Calculated properties

When Sc6Mg2O (#225) is calculated with DFT (r2SCAN), the interband imaginary permittivity ε″ at 0.5 eV is 62, the interband imaginary permittivity ε″ at 0.75 eV is 47, the interband imaginary permittivity ε″ at 1 eV is 36, the interband imaginary permittivity ε″ at 1.25 eV is 22, the interband imaginary permittivity ε″ at 1.5 eV is 19 and the interband imaginary permittivity ε″ at 2 eV is 12.

We ran DFT (r2SCAN) on AuGa2 (Fm-3m) and found that its interband imaginary permittivity ε″ at 0.5 eV is 65, its interband imaginary permittivity ε″ at 0.75 eV is 35, its interband imaginary permittivity ε″ at 1 eV is 27, its interband imaginary permittivity ε″ at 1.25 eV is 20, its interband imaginary permittivity ε″ at 1.5 eV is 17 and its interband imaginary permittivity ε″ at 2 eV is 19.

We ran DFT (r2SCAN) on Pt8ZnB2 (#12) and found that its interband imaginary permittivity ε″ at 3 eV is 12 and its interband imaginary permittivity ε″ at 5 eV is 9.0.

When NiRuP (P4/nmm) is calculated with DFT (r2SCAN), the interband imaginary permittivity ε″ at 0.5 eV is 67, the interband imaginary permittivity ε″ at 0.75 eV is 40, the interband imaginary permittivity ε″ at 1 eV is 31, the interband imaginary permittivity ε″ at 1.25 eV is 29, the interband imaginary permittivity ε″ at 1.5 eV is 25 and the interband imaginary permittivity ε″ at 2 eV is 20.